| Compound | System | Functional | Remark | Oxygen K-edge XAS onset (0.25 Mb cross-section threshold) [eV] | Center of gravity of the O K-edge absorption from 528 to 548 eV [eV] | E_peak (O K-edge XAS, peak 1 of 4) [eV] | Energy position of oxygen K-edge XANES peak 2 of 4 [eV] | Position of the 3rd of 4 oxygen K-edge X-ray absorption peaks [eV] | O K-edge XAS peak position (4th of 4 peaks) [eV] |
|---|---|---|---|---|---|---|---|---|---|
| amorphous InGaZnO4 | O atom (neighbours Ga at 1.84 Å (which has 4 O), Ga at 1.84 Å (4 O), Zn at 2.03 Å (4 O); 3.77 Å from the defect) at an O vacancy (charge 0; the missing O was bonded to 1 In and 2 Ga; nearest metals Ga at 1.9 Å, In at 2.2 Å, Ga at 3.0 Å, In at 3.0 Å and Zn at 3.5 Å), 1 eV broadening, energy scale calibrated to ZnO's measured peak | r²SCAN with a full core hole | such values missed their lab check; a learned potential made the glass; includes a lasting rearrangement of the glass | 532.75 | 538.70 | 535.4 | 537.2 | 540.8 | 544.7 |